Simulation summary

amorphous Al2O3 with 7.2 OH per nm², reaction Ru(tmm)(CO)3 → Ru(tmm)(CO)2* + CO (Ru(tmm)(CO)3 = tricarbonyl(trimethylenemethane)ruthenium) at a full inhibitor layer of acetic acid (bound by AcOH + OH* → C2H3O2* + H2O; 5.4 per nm²), less one molecule per cell,, 1.11 nm² cell, gas at 10 Pa
functional: transition-state theory on optB88-vdW//r2SCAN+rVV10
remark: not checked against measurements; from a constrained structure, not a true saddle; one patch of a glass that a learned potential made; the reference layer relaxed to a lower form; the slab has a lower form; with estimated vibrations
log10 of the rate constant of the reaction from the adsorbed state in s⁻¹ (250 °C): -17.8

clean Ru(0001), reaction Ru(tmm)(CO)3 → C7H5O3Ru* + H* (by C-H scission; Ru(tmm)(CO)3 = tricarbonyl(trimethylenemethane)ruthenium) at a full inhibitor layer of ethanol (bound by EtOH → C2H5O* + ½ H2; 5.7 per nm²), less one molecule per cell,, 1.57 nm² cell, gas at 10 Pa
functional: transition-state theory on rev-vdW-DF2//r2SCAN+rVV10
remark: not checked against measurements; the inhibitors move aside, over an unknown barrier; with estimated vibrations
log10 of the rate constant of the reaction from the adsorbed state in s⁻¹ (250 °C): 5.5

a-Si$_3$N$_4$ slab terminated by NH$_2$ (4.3 nm⁻²) and NH (4.3 nm⁻²), reaction Mo(MeCp)(CO)2(NO) → Mo(MeCp)(CO)(NO)* + CO (Mo(MeCp)(CO)2(NO) = dicarbonyl(methylcyclopentadienyl)(nitrosyl)molybdenum) at a full inhibitor layer of acetic acid (bound by AcOH + NH2* → C2H3O2* + NH3; 4.3 per nm²), 1.16 nm² cell, gas at 10 Pa
functional: transition-state theory on ωB97M-V//r2SCAN+rVV10
remark: not checked against measurements; an unconfirmed saddle; its edge-sharing tetrahedra may be unusually reactive; one patch of a glass that a learned potential made; the slab has a lower form; with estimated vibrations
log10 of the rate constant of the reaction from the adsorbed state in s⁻¹ (250 °C): -11.4

hydroxylated m-ZrO$_2$(-111), bridging OH coverage 4.5 nm⁻², reaction O-H* + RuCpEt(CO)2 → O-Ru(C5H5)(CO)2* + C2H6 (RuCpEt(CO)2 = dicarbonyl(cyclopentadienyl)(ethyl)ruthenium), 1.33 nm² cell, gas at 10 Pa
functional: transition-state theory on ωB97M-V//r2SCAN+rVV10
remark: r2SCAN+rVV10 missed its lab check on sticking probabilities; the saddle may be that of another motion; with estimated vibrations
log10 of the rate constant of the reaction from the adsorbed state in s⁻¹ (250 °C): -2.8

bare W(110), reaction Mo(NtBu)2(NMe2)2 → Mo(NtBu)(NMe2)2* + NtBu* (Mo(NtBu)2(NMe2)2 = bis(tert-butylimido)bis(dimethylamido)molybdenum) at a full inhibitor layer of butylphosphonic acid (bound by BuPO3H2 → PC4H10O3* + ½ H2; 5.4 per nm²), less one molecule per cell,, 1.48 nm² cell, gas at 10 Pa
functional: transition-state theory on rev-vdW-DF2//r2SCAN+rVV10
remark: not checked against measurements; a surface atom is drawn up, over an unknown barrier; from a constrained structure, not a true saddle; the reference layer relaxed to a lower form; the top may be a constrained point on the way into the layer; with estimated vibrations
log10 of the rate constant of the reaction from the adsorbed state in s⁻¹ (250 °C): -79.7

Si(100)-(2×1), with one H on each dimer atom, reaction Ru(C6H6)(chd) → RuC12H14(H)* (in which its Ru-C bond parts, with what it took from the surface in brackets; Ru(C6H6)(chd) = (benzene)(1,3-cyclohexadiene)ruthenium), 1.18 nm² cell, gas at 10 Pa
functional: transition-state theory on optB88-vdW//r2SCAN+rVV10
remark: r2SCAN+rVV10 missed its lab check on sticking probabilities; a lower path may exist; with estimated vibrations
log10 of the rate constant of the reaction from the adsorbed state in s⁻¹ (250 °C): 1.3

clean Mo(110), reaction Ru(tmm)(CO)3 → Ru(tmm)(CO)2* + CO* (Ru(tmm)(CO)3 = tricarbonyl(trimethylenemethane)ruthenium) at a full inhibitor layer of trimethoxy(propyl)silane (bound by Si(nPr)(OMe)3 → SiC5H13O2* + CH2O* + ½ H2; 2.0 per nm²), 1.54 nm² cell, gas at 10 Pa
functional: transition-state theory on rev-vdW-DF2//r2SCAN+rVV10
remark: not checked against measurements; from a constrained structure, not a true saddle; the inhibitors move aside, over an unknown barrier; the top may be a constrained point on the way into the layer; with estimated vibrations
log10 of the rate constant of the reaction from the adsorbed state in s⁻¹ (250 °C): 1.2

amorphous SiO2 with 4.1 OH per nm², reaction O-[C6H15Si]* + HfCl4 → O-HfCl3* + [C6H15Si]Cl at a full inhibitor layer of butyl(dimethylamino)dimethylsilane (bound by SiMe2(nBu)(NMe2) + H* → SiC6H15* + C2H7N; 2.1 per nm²), 1.45 nm² cell, gas at 10 Pa
functional: transition-state theory on HSE06-D3(BJ)//r2SCAN+rVV10
remark: not checked against measurements; one patch of a glass that a learned potential made; the slab has a lower form; with estimated vibrations
log10 of the rate constant of the reaction from the adsorbed state in s⁻¹ (250 °C): -8.0

amorphous HfO$_2$ with 6.7 OH/nm², reaction O-[C4H12NSi]* + HfCp(OMe)3 → O-Hf(C5H5)(OMe)2* + [C4H12NSi]OMe (HfCp(OMe)3 = (cyclopentadienyl)trimethoxohafnium) at a full inhibitor layer of bis(dimethylamino)dimethylsilane (bound by SiMe2(NMe2)2 + H* → SiC4H12N* + C2H7N; 1.7 per nm²), less one molecule per cell,, 1.19 nm² cell, gas at 10 Pa
functional: transition-state theory on rev-vdW-DF2//r2SCAN+rVV10
remark: not checked against measurements; one patch of a glass that a learned potential made; with estimated vibrations
log10 of the rate constant of the reaction from the adsorbed state in s⁻¹ (250 °C): -4.6

hydroxylated (0001) surface of wurtzite ZnO with 5.6 bridging OH groups per nm², reaction aniline → NHPh* + H* (by N-H scission), 1.08 nm² cell, gas at 10 Pa
functional: transition-state theory on HSE06-D3(BJ)//r2SCAN+rVV10
remark: r2SCAN+rVV10 missed its lab check on sticking probabilities; includes a rearrangement of the surface; the polar slab has an unscreened field
log10 of the rate constant of the reaction from the adsorbed state in s⁻¹ (250 °C): 10.6

AlN(0001) with 0.75 ML NH$_2$ + 0.25 ML NH$_3$ on the surface Al atoms, reaction NH2* + BuPO3H2 → O2P(OH)Bu* + NH3 (BuPO3H2 = butylphosphonic acid), 1.00 nm² cell, gas at 10 Pa
functional: transition-state theory on ωB97M-V//r2SCAN+rVV10
remark: r2SCAN+rVV10 missed its lab check on sticking probabilities; a higher saddle may lie on the way; the polar slab has an unscreened field; with estimated vibrations
log10 of the rate constant of the reaction from the adsorbed state in s⁻¹ (250 °C): -14.8

clean Cu(111), reaction Mo(NMe2)4 → Mo(NMe2)3* + NMe2* (Mo(NMe2)4 = tetrakis(dimethylamido)molybdenum), 0.88 nm² cell, gas at 10 Pa
functional: transition-state theory on rev-vdW-DF2//r2SCAN+rVV10
remark: this method missed its lab check on sticking probabilities; crowded by its periodic images; the saddle may be that of another motion
log10 of the rate constant of the reaction from the adsorbed state in s⁻¹ (250 °C): 8.5

clean TiN(100), reaction Ru(dmbd)(CO)3 → Ru(CO)3* + dmbd* (Ru(dmbd)(CO)3 = tricarbonyl(2,3-dimethylbutadiene)ruthenium) at a full inhibitor layer of butylphosphonic acid (bound by BuPO3H2 → PC4H10O3* + ½ H2; 5.6 per nm²), less one molecule per cell,, 1.78 nm² cell, gas at 10 Pa
functional: transition-state theory on rev-vdW-DF2//r2SCAN+rVV10
remark: not checked against measurements; a surface atom is drawn up, over an unknown barrier; from a constrained structure, not a true saddle; its electronic state is in doubt; the top may be a constrained point on the way into the layer; with estimated vibrations
log10 of the rate constant of the reaction from the adsorbed state in s⁻¹ (250 °C): -67.1

amorphous TiO$_2$ with 4.1 OH/nm², reaction MoOF4 → MoOF3* + F*, 1.46 nm² cell, gas at 10 Pa
functional: transition-state theory on ωB97M-V//r2SCAN+rVV10
remark: r2SCAN+rVV10 missed its lab check on sticking probabilities; a lower path may exist; one patch of a glass that a learned potential made; with estimated vibrations
log10 of the rate constant of the reaction from the adsorbed state in s⁻¹ (250 °C): 6.2

amorphous MoO3 with 4.1 OH per nm² (a model of molybdenum's native oxide), reaction MoCl5 → MoCl4* + Cl* at a full inhibitor layer of 3-hexyne (bound by hexyne + H* → C6H11*; 2.7 per nm²), less one molecule per cell,, 1.46 nm² cell, gas at 10 Pa
functional: transition-state theory on HSE06-D3(BJ)//r2SCAN+rVV10
remark: not checked against measurements; its electronic state is in doubt; one patch of a glass that a learned potential made; the top may be a constrained point on the way into the layer; with estimated vibrations
log10 of the rate constant of the reaction from the adsorbed state in s⁻¹ (400 °C): 10.8

amorphous Ta$_2$O$_5$ with 4.7 OH/nm², reaction O-H* + Ru(tmm)(CO)3 → O-Ru(CO)3(tmm·H)* (Ru(tmm)(CO)3 = tricarbonyl(trimethylenemethane)ruthenium) at a full inhibitor layer of bis(dimethylamino)dimethylsilane (bound by SiMe2(NMe2)2 + H* → SiC4H12N* + C2H7N; 3.1 per nm²), 1.27 nm² cell, gas at 10 Pa
functional: transition-state theory on HSE06-D3(BJ)//r2SCAN+rVV10
remark: not checked against measurements; an upper limit; from a constrained structure, not a true saddle; one patch of a glass that a learned potential made; the slab has a lower form; the true top may be higher; with estimated vibrations
log10 of the rate constant of the reaction from the adsorbed state in s⁻¹ (250 °C): -12.5